Computed values

Crystal & Space group & System & Theory & Remark & Result \\
\hline
intermetallic Eu2Zn3In & Cm, monoclinic & - & HSE06 & - & D(E) averaged from about 0.4 eV below to about 0.4 eV above EF 0.498 states/eV per atom; spin polarisation near the Fermi level 3.81 %; largest local magnetic moment (spin contribution) 7.030 Bohr magnetons; formation energy referenced to the Imma phases of EuIn2 and EuZn2 -6.749 meV/atom \\
Sc4SbS3 & P63/mmc, hexagonal & - & WC & - & D(E) averaged from about 0.4 eV below to about 0.4 eV above EF 0.498 states/eV per atom \\
strontium zinc indium germanide (Sr2Zn4In3Ge) & C222, orthorhombic & Au_Zn (site 2 of 3), 1 out of 12 & PBEsol & - & D(E) averaged from about 0.4 eV below to about 0.4 eV above EF 0.372 states/eV per atom \\
Ge4Si11C & Pm, monoclinic & Ga_Si (site 9 of 11), 1 out of 22 & r²SCAN & - & D(E) averaged from about 0.4 eV below to about 0.4 eV above EF 0.123 states/eV per atom \\
tantalum niobium carbide (TaNbC2) & P-3m1, trigonal & - & PBEsol & doubtful & D(E) averaged from about 0.4 eV below to about 0.4 eV above EF 0.387 states/eV per atom \\
CrCu7 & Fm-3m & neutral Cu-on-Cr antisite, 32-atom cell & PBEsol & - & D(E) averaged from about 0.4 eV below to about 0.4 eV above EF 0.386 states/eV per atom; spin polarisation near the Fermi level 0.88 %; net spin magnetic moment per cell 11.71 Bohr magnetons; largest local magnetic moment (spin contribution) 3.191 Bohr magnetons \\
strontium copper silicide (SrCu3Si2) & P63/mmc, hexagonal & - & WC & - & D(E) averaged from about 0.4 eV below to about 0.4 eV above EF 0.371 states/eV per atom \\
In2Al4N3P3 & P1, triclinic & - & r²SCAN & - & D(E) averaged from about 0.4 eV below to about 0.4 eV above EF 0.083 states/eV per atom \\
HfTiIr2Ni4Ge4 & I4mm, tetragonal & - & PBEsol & - & D(E) averaged from about 0.4 eV below to about 0.4 eV above EF 0.846 states/eV per atom; max. Γ phonon freq. (computed cell) 314.1 cm-1 \\
Hf4Se7Te & P3m1 & - & LDA & - & D(E) averaged from about 0.4 eV below to about 0.4 eV above EF 0.191 states/eV per atom \\
intermetallic Sc3Pd2Zn7 & C2/m, monoclinic & Cd_Pd, 1 out of 6 & PBEsol & - & D(E) averaged from about 0.4 eV below to about 0.4 eV above EF 0.731 states/eV per atom \\
NbMo2Si6 & C222 & Hf substituting for Mo, 1 in 8 & optB88-vdW & doubtful: the average over energy may be far from the value at the Fermi level itself, and can even change the other way & D(E) averaged from about 0.4 eV below to about 0.4 eV above EF 0.283 states/eV per atom \\
nickel disilicide & Fm-3m, cubic & Ag_Si, 1 out of 16 & BLYP & - & D(E) averaged from about 0.4 eV below to about 0.4 eV above EF 0.264 states/eV per atom \\
intermetallic PtPd6Cu & P4/mmm, tetragonal & neutral Vac_Cu, 32-atom supercell & MS-B86bl & - & D(E) averaged from about 0.4 eV below to about 0.4 eV above EF 1.435 states/eV per atom \\
intermetallic Pd6AgAl2 & Fmmm, orthorhombic & - & optB88-vdW & - & D(E) averaged from about 0.4 eV below to about 0.4 eV above EF 0.362 states/eV per atom \\
InGaNAs & Pmm2, orthorhombic & neutral Vac_As, 32-atom supercell & PBEsol & - & D(E) averaged from about 0.4 eV below to about 0.4 eV above EF 0.111 states/eV per atom \\